We ran r2SCAN+U+rVV10 on CdCl5CsMn (C2/c, monoclinic) and found that its magnetic moment is 0.00 Bohr magnetons per atom.